DFT results

inward C diffusion step at the Ti$_5$Si$_3$(0001) surface terminated by Si and Ti, 2.1 C atoms/nm², from its most stable site up to 2.15 Å deep to that 2.15 to 4.3 Å deep
functional: r²SCAN+rVV10 + harmonic transition-state theory on rescaled rev-vdW-DF2 geometries and vibrations
remark: not checked against measurements; the slab may have a lower magnetic state
log10 of the rate constant in s⁻¹ (200 °C): -27.6
log10 of the rate constant in s⁻¹ (300 °C): -20.5
log10 of the rate constant in s⁻¹ (400 °C): -15.5

Ir(111) (clean), band of the C-H stretch of CH bonded to two C and Pt (2 modes per cell) at the reacting site after the step Pt(MeCp)Me3 → Pt(MeCp)Me2* + Me*, 1.0 nm² cell
functional: r²SCAN+rVV10
remark: not checked against measurements; other bonds also changed, which the equation doesn't show; the product may have lower forms
infrared intensity (per cell, field normal to the surface): 1.6 km/mol

ordered Hf$_{0.5}$Zr$_{0.5}$O$_2$ (P2$_1$), Gd at the Hf position ($\mathrm{Gd_{Hf}}$), an ordered alloy
functional: HSE06
distance from the Gd atom to its nearest neighbour, O (charge +1): 2.17 Å
displacement of the Gd atom from the lattice site (charge +1): 0.11 Å
distance from the Gd atom to its nearest neighbour, O (charge -1): 2.18 Å
displacement of the Gd atom from the lattice site (charge -1): 0.07 Å

a-HfOF$_2$, ligand transfer F* + BCl3 → Cl* + BFCl2, which hands Cl to a top Hf atom (originally bonded to 6 F), 1.39 nm² cell
functional: RPBE//r²SCAN+rVV10
remark: r2SCAN+rVV10 missed its lab check on barriers; a lower path may exist; a more strongly bound state lies off this path; one site of one small amorphous model; the barrier may be largely the molecule's release from another site
overall barrier (largest rise from any state to a later one, desorption included): 0.64 eV

monoclinic HfO$_2$ (P2$_1$/c), Si–Ti defect pair ($\mathrm{Si_{Hf}}$–$\mathrm{Ti_{Hf}}$), charge 0, atom: Ti with 6 O at 1.83 to 2.28 Å, part of the defect
functional: r²SCAN ΔSCF
remark: such values missed their lab check, which had only other elements
core-level Ti 2p binding-energy shift (relative to Ti on Hf's site at charge 0): -0.15 eV
initial-state part of the Ti 2p shift (relative to Ti on Hf's site at charge 0): -0.23 eV
final-state (screening) part of the Ti 2p shift (relative to Ti on Hf's site at charge 0): 0.08 eV

decomposition of *(CH3)2NNH2 to *N(CH3)2 and *NH2 on CO-modified Ru(0001) (CO coverage 9.8 nm⁻²), surface cell area 1.02 nm²
functional: harmonic transition-state theory on r²SCAN+rVV10//rev-vdW-DF2
remark: the same calculation in rev-vdW-DF2 missed its lab check on clean surfaces' barriers; the layer rearranges into a higher form than its reference, and a lower one may exist; may be too fast, as any rise to the separated fragments isn't counted
log10 of the forward rate constant in s⁻¹ (200 °C): 2.0
log10 of the forward rate constant in s⁻¹ (300 °C): 4.0
log10 of the forward rate constant in s⁻¹ (400 °C): 5.4

dimerized Si(100)-(2×1) slab with one Si–NH$_2$ and one Si–H bond per dimer (all Si–NH$_2$ on the same side of the row), band of the Si-N stretch of NH2 bonded to Hf and Si (one mode per cell) at the reacting site after the step N-H* + Hf(NEtMe)4 → N-Hf(NEtMe)3* + HNEtMe, 1.2 nm² cell
functional: rev-vdW-DF2
remark: the product may have lower forms
harmonic wavenumber: 687 cm-1

CCHCHCC(ads) on (Al,Co)-terminated CoAl(110) with preadsorbed Al (13.2 nm⁻²), 0.91 nm² cell
functional: RPBE//rev-vdW-DF2
remark: the same calculation in rev-vdW-DF2 missed its lab check on clean surfaces
formation energy (against CH4(g) and H2(g)): 8.05 eV

B1 MgO, Sc–Sc defect pair ($\mathrm{Sc_{Mg}}$–$\mathrm{Sc_{Mg}}$), charge 0, spin 1, about D2h symmetry
functional: DD-PBE0 on HSE06 geometries
net spin on all the Mg atoms: 0.13 electrons
net spin on all the O atoms: 0.37 electrons
net spin on all the Sc atoms: 1.50 electrons

Ge (Fd$\bar{3}$m), ordered alloy with indium at a site fraction x = 1/16 on the germanium sublattice, neutral Ge15In cell of symmetry F-43m, in shear on (111) along [11-2], other stresses relaxed
functional: HSE06 on r²SCAN geometries
remark: on a coarse k-mesh that may miss the band edges
band gap (from the highest filled to the lowest empty level, so zero if the guest adds carriers, at r2SCAN's highest stress): 0.00 eV

gas-phase dissociative electron attachment e⁻ + SbMe2Ph → SbMe2⁻ + Ph
functional: ωB97M-V//ωB97X-D3(BJ)
remark: not checked against measurements
thermochemical threshold energy at 0 K: 2.13 eV

outward diffusion of F at the Si-terminated C54-TiSi2(111) surface, axes a < b < c, the most weakly bound atom of an adsorbed layer of 4.4 F atoms/nm² (3 per cell), with the others left on the surface, from its most stable site up to 2.15 Å deep to that on the surface
functional: r²SCAN+rVV10 on rescaled rev-vdW-DF2 geometries
remark: not checked against measurements; the clean surface is partly reconstructed; a lower route may have been missed; the saddle leads to a state with another adatom moved; not the effective barrier, as the route passes a lower minimum that would trap the atom
energy of the saddle point relative to the starting site (without zero-point energy): 0.05 eV

wurtzite AlN (P63mc), Be on Al's site next to Y on Al's site, charge 0, spin 1/2, about C1 symmetry, nucleus: N with 4 Al at 1.85 to 1.90 Å, 2.83 Å from the atom with the most spin
functional: DD-PBE0 on HSE06 geometries
isotropic ¹⁴N hyperfine coupling a: 0.89 MHz
axial ¹⁴N hyperfine coupling b (A∥ = a + 2b): 1.57 MHz
quadrupole coupling eQVzz/h of ¹⁴N: -0.25 MHz
net spin on the atom (in its Voronoi cell): 0.025 electrons

amorphous In-Ga oxide (In:Ga = 3:1), O atom (bonded to 1 In and 2 Ga; 2.90 Å from the defect) at an O vacancy holding one H (charge +1; as H on metal; the missing O was bonded to 2 In and 2 Ga; nearest metals Ga at 1.9 Å, In at 2.3 Å, Ga at 2.4 Å, In at 2.5 Å and Ga at 3.4 Å)
functional: r2SCAN
remark: such values missed their lab check; a learned potential made the glass; the structure isn't a minimum in HSE06; includes a lasting rearrangement of the glass
quadrupole coupling C_Q of ¹⁷O: 3.72 MHz
field-gradient asymmetry η: 0.25

indium gallium oxide (amorphous, 1 In per 5 Ga), Ga atom (neighbours O at 1.78, 1.79 and 1.87 Å; nearest metal Ga at 2.73 Å; 1.78 Å from the defect) at an O vacancy with one H 3.9 Å away (charge 0; as H on metal; the missing O was bonded to 1 In and 2 Ga; the metals nearest to the vacant site are Ga at 1.8 Å, In at 1.8 Å, Ga at 2.3 Å, In at 3.3 Å and Ga at 3.5 Å)
functional: LAK on r²SCAN geometries
remark: a learned potential made the glass; this form is never the stable one in HSE06
net s spin on the atom (in its PAW sphere): 0.022 electrons
net p spin on the atom (in its PAW sphere): 0.049 electrons
net d spin on the atom (in its PAW sphere): 0.017 electrons

gas-phase dissociative electron attachment e⁻ + VCpF → VF⁻ + Cp
functional: ωB97M-V//ωB97X-D3(BJ)
remark: not checked against measurements
thermochemical threshold energy at 0 K: 3.62 eV